Simulation summary

We ran DFT-r2SCAN on natisite-type Na₂TiGeO₅ and found that its crystal density is 3.61 g/cm3, its energy relative to the most stable decomposition products is -12 meV atom⁻¹ and its energy of cohesion is 5.19 eV/atom. In experiments on Na2TiGeO5 (P4/nmm), the density is 3.56 g/cm³ (single crystal, X-ray density, X-ray diffraction).